Computed values

Compound, Space group, Theory, net magnetization [Bohr magnetons per atom], measured
Hf2Fe9Al8, R-3m, DFT (r2SCAN), 0.00, -
Hf4NiSi, P4/mcc, DFT (r2SCAN), 0.07, -
MgNa3Pu2S6, C2/m, DFT (r2SCAN), 0.75, -
Ba2NpO6Ru, Fm-3m, DFT (r2SCAN), 0.10, -
LiO6PuSr2, P21/c, DFT (r2SCAN), 0.00, -
RbPu(SO4)2, P2/c, DFT (r2SCAN), 0.00, -
CoGaRhTi, F-43m, DFT (r2SCAN), 0.00, -
Pd3PtV, Cmcm, DFT (r2SCAN), 0.00, -
FeNi8Pt2, C2/m, DFT (r2SCAN), 0.88, -
AgIn2Y2, P4/mbm, DFT (r2SCAN), 0.04, -
CoPt9Zn2, P4/mmm, DFT (r2SCAN), 0.00, -
MnH2I2, C2/m, r²SCAN+U+rVV10, 1.00, -
La2Co3Ge5, Ibam, DFT (r2SCAN), 0.00, -
paraelectric hexagonal MnO3Y, -, r²SCAN+U, 0.00, "MnO3Y (hexagonal, P63cm): saturation moment per atom 0.04 μB (in a saturating field, average per Mn over oxygen-deficient strained film on Al2O3 with coexisting ferromagnetic and antiferromagnetic regions, SQUID magnetometry)"
CoRuAlSi, Pmmm, DFT (r2SCAN), 0.00, -
La2Co5B4, C2/m, DFT (r2SCAN), 0.37, -
YIrF7, P21/c, DFT (r2SCAN), 0.00, -
AgPd9V2, P4/mmm, DFT (r2SCAN), 0.00, -
Cl6HgLiU, P312, r²SCAN+rVV10, 0.00, -
CsNiSe3U, Cmcm, r²SCAN+rVV10, 0.17, -
F6MnRa2, P-3m1, r²SCAN+U, 0.00, -
Cr3Cu2MnS8, Pmna, DFT (r2SCAN), 0.79, -
Co2Ta2O7, C2/m, r²SCAN+U, 0.00, -
MnPdIrO6, P-31c, r²SCAN+U, 0.22, -
Ba3NpO9Zr2, P-3m1, DFT (r2SCAN), 0.00, -
CoNi6Pt5, Immm, DFT (r2SCAN), 0.75, -
C2FeTa4, Cmcm, DFT (r2SCAN), 0.20, -
Ir4O15Sr7, P21, DFT (r2SCAN), 0.00, -
B4Fe3Mn, Pmm2, DFT (r2SCAN), 1.04, -
AgBa2O6Os, I4/m, DFT (r2SCAN), 0.00, -
F6PdRh, R-3, DFT (r2SCAN), 0.00, -
Fe5Mn2O24Si8, Pnnm, r²SCAN+U, 0.10, -